Calculated properties

With GGA-PBE, we obtain for Cs2PbGeBr6 (space group I4/m) (remark: doubtful: the cell and its end members may not have kept one structure) a ΔH_mix relative to CsPbBr3 (I4/mcm) and CsGeBr3 (I4/mcm) of 4.273 meV/atom.